Simulation summary

Compound & Space group & System & Method & Remark & Result \\
\hline
MgBe2S3 & Cc & - & hybrid DFT (HSE06) & - & calculated minimum vertical band gap 4.376 eV \\
Ni2AuCu8 & C2/m & (001) surface, 11.0 Å film & hybrid DFT (HSE06) & doubtful: it includes the strain energy of another functional's geometry & E$_{surf}$ 1.87 J/m^2 \\
tetradymite Bi$_2$Te$_2$S & - & Si substitutional on S (SiS), x_Si = 25% & r2SCAN+D3(BJ) & - & a 4.244 Å; lattice parameter c 29.78 Å; mean dopant-site bond length (CN = 6) 2.946 Å; relative change in mean atomic volume -2.656 % \\
tetragonal MgCd$_5$Te$_6$ & P-4m2 & P substitutional on Te (PTe) (site 1 of 3), 1/12 substitution & DFT-PBEsol & - & substitutional energy 1.58 eV \\
tetragonal Ca$_2$RhAgN & P4/mmm & Zr substitutional on Ca (ZrCa), 1/12 substitution & DFT (r2SCAN) & - & density of states within about 0.4 eV of the Fermi energy 0.381 states/eV per atom \\
cubic CrRuIrGa & F-43m & (110) surface, 4.2 Å thick & DFT (r2SCAN) & not the ground state; doubtful & net spin moment 0.39 μB per atom \\
orthorhombic ZrIrFe & Imma & - & DFT-PBEsol & - & density of states within about 0.4 eV of the Fermi energy 1.024 states/eV per atom; degree of spin polarisation around E$_F$ -12.74 %; max. atomic spin moment m$_s$ 1.897 μB \\
hexagonal YbHgSn & P6$_3$mc & (11-20) surface, 9.6 Å thick & TM & doubtful: the cells may differ in a second way, such as a distortion that only some of them made, so their differences needn't come from the stated change & density of states within about 0.2 eV of the Fermi energy 0.539 states/eV per atom \\
tetragonal MnNi$_2$ & I4$_1$/amd & (001) surface, 5.4 Å thick & HSEsol & - & net spin moment 1.87 μB per atom \\
YbCu$_2$Si$_2$ & - & (100)-oriented film, slab thickness of about 8 Å & SOGGA & - & E$_{vac}$ − E$_F$ 4.17 eV \\
NbVMo3 & C2/c & W substituting for Mo (next to 7 Mo, 6 Nb and 1 V), 1 in 18 & DFT (r2SCAN) & - & substitutional energy 0.01 eV \\
tetragonal V$_3$Mo$_2$Rh & P4/mmm & (110) surface, 8.6 Å thick & SG4 & doubtful: it includes the strain energy of another functional's geometry & E$_{surf}$ 2.88 J/m^2 \\